Simulation summary

According to AM05, Zr4Ta2C5 (C2/m) has a density of states N(E) averaged over approximately EF ± 0.4 eV of 0.290 states/eV per atom.
According to HSE06, the point defect Y_Gd in GdLa₃O (Cmmm) (1-in-6 replacement) (remark: doubtful: it includes the strain energy of another functional's geometry) has a substitutional energy of -0.1 eV.
According to HSE06, Hf₂AgZn₂ (P4/mbm) has a calculated band gap of 0.0 eV.
According to r²SCAN, Ca substituting for Y (14-fold site) in Y6AuAg5 (P2/m) (1 in 12) has a cell parameter a of 5.118 Å, a lattice constant b of 7.239 Å, a unit-cell edge length c of 8.099 Å, an average distance from the dopant site to its 14 nearest neighbors of 3.382 Å and an atomic volume change ΔΩ/Ω0 of 0.293 %.
According to MACE-MPA-0 (machine-learned potential), Pb₄CdTe₅ (Immm) has a formation energy per atom of -0.4 eV per atom.
At the HSE06 level, the neutral point defect Zn_Ba in double perovskite Ba₂ZnUO₆ (30-atom supercell) shows a calculated largest energy gap near the Fermi level of 3.430 eV and a calculated energy of the lowest unoccupied state relative to the highest occupied state of 3.430 eV.
According to r²SCAN, a (111)-oriented Sc₂Ir₆B surface (Fm-3m) (4.6 Å thick) has a mean nearest-neighbour distance of 2.236 Å, a separation of the film's two opposite outermost atomic planes of 2.628 Å and a closest atom–atom distance of 2.077 Å.
According to GGA-PBEsol, the neutral point defect Va_Se in Au₃VSe₄ (P-43m) (pure-element reservoirs, 32-atom supercell) has a formation energy E_f of 1.5 eV.
At the HSE06 level, the point defect Cd_Ga in BaCaZn₂Ga₂ (P-3m1) (1-in-8 replacement) shows a density of states N(E) averaged over approximately EF ± 0.4 eV of 0.414 states/eV per atom.
According to PBEsol+DMFT, L12 Pd₃Fe (Pm-3m) has a largest screened d-shell local moment in the paramagnetic phase of 2.990 Bohr magnetons and a largest instantaneous d-shell magnetic moment of 3.100 Bohr magnetons.
At the r2SCAN+D3(BJ)-ATM level, a neutral Ga interstitial in Ca2Zn7Ga (P-4m2) (30-atom cell) shows a density of states N(E) averaged over approximately EF ± 0.4 eV of 0.371 states/eV per atom.
According to PET-OMat-S (machine-learned potential), Ag₆P₂Te₇S (Pm) has a volume of 30 Å³ per atom.